Formula  Space group  Functional  Result
cubic Li4RhAu6Si6  #229  r²SCAN  mass density 9.31 g cm⁻³; formation energy with respect to competing phases 94 meV per atom; E_coh 3.84 eV per atom; electronic density of states at the Fermi level N(E_F) 0.22 per eV per atom
rhombohedral TaW2C2  #166  r²SCAN  mass density 15.96 g cm⁻³; formation energy with respect to competing phases 118 meV per atom; E_coh 8.05 eV per atom; electronic density of states at the Fermi level N(E_F) 0.34 per eV per atom
TaNbN2  P-6m2  r²SCAN  mass density 11.58 g cm⁻³; formation energy with respect to competing phases 15 meV per atom; E_coh 7.30 eV per atom; electronic density of states at the Fermi level N(E_F) 0.04 per eV per atom
NiAs2O6  P-31m  r2SCAN+U+rVV10  mass density 5.82 g cm⁻³; formation energy with respect to competing phases -70 meV per atom